Calculated properties

With optB88-vdW//rev-vdW-DF2, we obtain for the bond scission of adsorbed CH₃C(CH₂)CHC(CH₂)CH₂ that gives CH₃C(CH)CHC(CH₂)CH₂* and H* on ruthenium (101̄5) (remark: not checked against measurements) a reaction energy (each species adsorbed separately) of 0.09 eV.